{"compound": "a-InGaZnO₄ (low density, 5.24 g/cc)", "system": "O atom (bonded to 1 In and 2 Ga at 1.83 to 2.12 Å), defect-free, quenched sample 5", "method": "r2SCAN with semicore states", "remark": "such values missed their lab check; a learned potential made the glass", "quadrupole coupling C_Q of ¹⁷O [MHz]": 5.29}